DFT results

With vdW-DF2, we obtain for Pb substituting for Sn in SnZrNb2S8 in P3m1 (1 in 4) a density of states N(E) averaged over approximately EF ± 0.4 eV of 0.375 states/eV per atom.
With optB88-vdW, we obtain for Mg6IrZn in #139 a density of states N(E) averaged over approximately EF ± 0.4 eV of 0.300 states/eV per atom.
Calculations on aluminum on the germanium site (Al_Ge) (site 2 of 3) in Ge3Sb2SeTe5 in #1 (site fraction 1/9) with DFT (LDA) yield a density of states N(E) averaged over approximately EF ± 0.4 eV of 0.284 states/eV per atom.
With MS1, we obtain for a neutral titanium antisite on the niobium site (Ti_Nb) (site 2 of 5) in TiNb14Al in #123 (32-atom host supercell) a density of states N(E) averaged over approximately EF ± 0.4 eV of 1.211 states/eV per atom.
Calculations on a neutral barium monovacancy (V_Ba) (site 2 of 2) in Ba3Sc2TaO9 in #164 (30-atom host supercell) with r2SCAN+SOC yield a density of states N(E) averaged over approximately EF ± 0.4 eV of 0.727 states/eV per atom.
With rev-vdW-DF2, we obtain for aluminum on the germanium site (Al_Ge) (site 2 of 2) in Ge2Si5C5Sn2 in #160 (site fraction 1/6) a density of states N(E) averaged over approximately EF ± 0.4 eV of 0.138 states/eV per atom.
With DFT-HSE06, we obtain for YAlSn2 in #123 a density of states N(E) averaged over approximately EF ± 0.4 eV of 0.399 states/eV per atom.
Calculations on molybdenum on the niobium site (Mo_Nb) (15-fold site) in Nb4Cu3 in #65 (site fraction 1/16) with optPBE-vdW yield a density of states N(E) averaged over approximately EF ± 0.4 eV of 0.909 states/eV per atom.
Calculations on a neutral Pd-on-Sc antisite (14-fold site) in Sc4PdAu2Ga in R-3m (32-atom cell) with MS0 yield a density of states N(E) averaged over approximately EF ± 0.4 eV of 0.553 states/eV per atom.
With DFT-PBEsol, we obtain for silicon on the carbon site (Si_C) (next to 1 Al) in Y5Al3C4 in #127 (site fraction 1/16) a density of states N(E) averaged over approximately EF ± 0.4 eV of 0.361 states/eV per atom.
With DFT-PBEsol, we obtain for Ge substituting for Al in Ca5Ag2Al in Fmmm (1 in 4) a density of states N(E) averaged over approximately EF ± 0.4 eV of 0.695 states/eV per atom.
Calculations on lead on the magnesium site (Pb_Mg) in Mg2Fe3Sn in #166 (site fraction 1/8) with DFT-r2SCAN yield a density of states N(E) averaged over approximately EF ± 0.4 eV of 0.696 states/eV per atom, a spin polarisation of the electronic states near the Fermi level of -48.43 %, a total spin magnetic moment of the cell of 28.27 Bohr magnetons and a maximum spin magnetic moment on a single atom of 2.629 Bohr magnetons.
With r2SCAN+SOC, we obtain for aluminum on the tin site (Al_Sn) (site 6 of 8) in Au5Cu3Sn8 in #156 (site fraction 1/24) a density of states N(E) averaged over approximately EF ± 0.4 eV of 0.326 states/eV per atom.
Calculations on D022 tantalum trialuminide in #139 with r2SCAN+SOC yield a density of states N(E) averaged over approximately EF ± 0.4 eV of 0.165 states/eV per atom.
With DFT-HSE06, we obtain for NbW3Co2Ni2Ge4 in #6 a density of states N(E) averaged over approximately EF ± 0.4 eV of 0.397 states/eV per atom and an excess enthalpy over a mechanical mixture of Pm NbW3Ni4Ge4 and Pm NbW3Co4Ge4 of 19.25 meV atom⁻¹.
With r2SCAN+rVV10+SOC, we obtain for BaSrSnGe in #5 a density of states N(E) averaged over approximately EF ± 0.4 eV of 0.367 states/eV per atom.
Calculations on a neutral iridium monovacancy (V_Ir) in RuIrO4 in #65 (24-atom host supercell) with DFT-PBEsol yield a density of states N(E) averaged over approximately EF ± 0.4 eV of 0.539 states/eV per atom.
Calculations on a neutral scandium antisite on the germanium site (Sc_Ge) in Sc4GeS2 in #11 (28-atom host supercell) with r2SCAN+rVV10+SOC yield a density of states N(E) averaged over approximately EF ± 0.4 eV of 0.600 states/eV per atom.
Calculations on a neutral scandium antisite on the rhodium site (Sc_Rh) in YScRhNi in #216 (32-atom host supercell) with PBEsol+SOC yield a density of states N(E) averaged over approximately EF ± 0.4 eV of 0.707 states/eV per atom.
Calculations on Ba3Ni2O6 in #139 with DFT-HSE06 yield a density of states N(E) averaged over approximately EF ± 0.4 eV of 0.220 states/eV per atom, a spin polarisation of the electronic states near the Fermi level of 82.09 % and a maximum spin magnetic moment on a single atom of 1.203 Bohr magnetons.
Calculations on Au substituting for Pt in Pt2Ni3Cu5 in P-6m2 (25% Au) with HISS (remark: doubtful: the cells may be in different spin or electronic states, so their differences needn't come from the stated change) yield a density of states N(E) averaged over approximately EF ± 0.4 eV of 0.209 states/eV per atom and a total spin magnetic moment of the cell of 6.373 Bohr magnetons.
With r2SCAN+SOC, we obtain for indium on the zinc site (In_Zn) (6-fold site) in SrZn5 in #191 (site fraction 1/30) a density of states N(E) averaged over approximately EF ± 0.4 eV of 0.348 states/eV per atom.
With DFT-r2SCAN, we obtain for lead on the silver site (Pb_Ag) (next to 1 Ag, 1 In and 7 La) in La3Ag3In in #2 (site fraction 1/12) a density of states N(E) averaged over approximately EF ± 0.4 eV of 1.010 states/eV per atom.
Calculations on a neutral aluminum antisite on the zinc site (Al_Zn) (9-fold site) in Zn13Al2 in #166 (30-atom host supercell) with DFT-HSE06 yield a density of states N(E) averaged over approximately EF ± 0.4 eV of 0.224 states/eV per atom.